{"formula": "YRhS", "sg": "F-43m", "xc": "DFT-r2SCAN", "mass per unit volume [g/cm^3]": 6.395, "⟨dNN⟩ [Å]": 2.663, "lattice parameter a [Å]": 6.149, "⟨dNN⟩ (S site, 4-fold coordination) [Å]": 2.663}
{"formula": "SrHgSi", "sg": "P63/mmc", "xc": "BEEF-vdW", "calculated bandgap energy [eV]": 0.0}
{"formula": "La2S2Se", "sg": "Immm", "xc": "PET-OMAD-S (machine-learned potential)", "G_VRH [GPa]": 11.08, "VRH Young's modulus [GPa]": 30.13, "Poisson's ratio (Voigt–Reuss–Hill average)": 0.359, "polycrystalline longitudinal elastic wave velocity vl [km s⁻¹]": 3.435, "isotropic aggregate VS [km s⁻¹]": 1.609, "elastic-constant Debye temperature TD [K]": 168.7}
{"formula": "Mg2GeSe4", "sg": "Fd-3m", "case": "at 4.5 GPa", "lab value": "Mg2GeSe4 (orthorhombic, Pnma) at ambient pressure: band gap 2.02 eV (single crystal)", "xc": "DFT-PBEsol", "calculated bandgap energy [eV]": 0.0}